According to HSE, Pd incorporated on the Hf sublattice (Pd_{Hf}) in monoclinic HfO2 (#14) (total spin moment of 0 μB in the -2 charge state and 1 μB in the -3 charge state) (remark: the host also self-traps holes; such barriers missed their lab check, and real ones can be far lower) has a classical capture barrier from the configuration-coordinate curves (hole capture at charge -3) of 2.13 eV and a Marcus capture barrier (hole capture at charge -3) of 1.81 eV.